Simulation summary

HfO2 (space group Pca21), F on O's site next to Sr on Hf's site, in its lowest form at each charge / r2SCAN (remark: not checked against measurements) / relaxation volume at charge -3, Fermi level at the top of the valence band 16.4 Å3 / relaxation volume (charge state -3, electron reservoir at the CBM) 11.0 Å3 / rate of change of the formation energy with equibiaxial tensile strain in (001), charge -3, Fermi level at the top of the valence band -219 meV/% / formation energy change per unit tensile strain under [100] uniaxial stress, q = -3, E_F at the valence band maximum -27 meV/%